Pd₁₅CuZn₄ in No. 123 / DFT-r2SCAN / imaginary dielectric function ε_2 (interband only) at 0.5 eV 99 / imaginary dielectric function ε_2 (interband only) at 0.75 eV 53 / imaginary dielectric function ε_2 (interband only) at 1 eV 26 / imaginary dielectric function ε_2 (interband only) at 1.25 eV 21 / imaginary dielectric function ε_2 (interband only) at 1.5 eV 19 / imaginary dielectric function ε_2 (interband only) at 2 eV 17
FeRu₆Ga₅ in No. 65 / DFT-r2SCAN / maximum spin moment within an atomic sphere 3.02 Bohr magnetons
SnBi₂ in No. 12 / r²SCAN+rVV10 / imaginary dielectric function ε_2 (interband only) at 0.5 eV 186 / imaginary dielectric function ε_2 (interband only) at 0.75 eV 110 / imaginary dielectric function ε_2 (interband only) at 1 eV 44 / imaginary dielectric function ε_2 (interband only) at 1.25 eV 21 / imaginary dielectric function ε_2 (interband only) at 1.5 eV 12 / imaginary dielectric function ε_2 (interband only) at 2 eV 4.7
ScPt₅Al in No. 123 / DFT-r2SCAN / CIELAB lightness 80 / CIE a* 0.00 / color parameter b* -7 / C* 7
Cs₂Tm₂HfTe₆ in No. 12 / r²SCAN+rVV10 / hole effective mass along [100] 0.30 mₑ / hole effective mass along the b axis 0.30 mₑ / out-of-plane hole effective mass (⊥ ab) 11 mₑ
C₃H₁₀I₃NO₃Pb in No. 5 / r²SCAN + SOC / E_g (r2SCAN+SOC) 1.96 eV
CsKU₂O₇ in No. 123 / r²SCAN shifted to the HSE06 gap + SOC / photon energy hν at the 1 per micron onset of direct absorption 3.63 eV / computed excess of the optical onset over the energy gap 0.70 eV / photon energy hν at the 10 per micron onset of direct absorption 4.15 eV / coefficient of direct absorption for 589 nm light 0.00 per μm / maximum theoretical PV efficiency for a 0.5-micrometer-thick absorber (direct absorption only) 0.9 %
Ba₂HgTeO₆ in No. 12 / r²SCAN + SOC / energy separation of the spin-split valence bands 0.00 meV / valence-band spin-splitting strength α_v 0.00 eV Å / conduction band spin-splitting energy 0.00 meV / conduction-band spin-splitting coefficient α 0.00 eV Å
Sr₂PdAu₃ in No. 25 / DFT-r2SCAN / Pd–Au nearest-neighbor distance 2.66 Å / shortest Au–Au distance 2.73 Å / Sr–Au nearest-neighbor distance 3.28 Å / Sr–Pd nearest-neighbor distance 3.29 Å
AgAu6Al in P4/mmm / DFT-r2SCAN (remark: metallic, and in good metals electrons carry most of the heat) / Pugh ratio (K/G) 8.56 / longitudinal wave speed c_L 3.24 km s⁻¹ / transverse elastic wave velocity v_t 1.03 km s⁻¹ / average elastic wave velocity v_m 1.17 km s⁻¹ / characteristic Debye temperature Θ 136 K / κ_min 0.44 W m⁻¹ K⁻¹
Y₂CoGaC in No. 123 / DFT-r2SCAN / hyperbolic window width 0.00 eV / avg. Im ε_inter for λ from 800 to 2500 nm 34
Ca2Ni4Ge3 in Cmce / DFT-r2SCAN / ρλ along the worst axis 17.0 ×10⁻¹⁶ Ω m²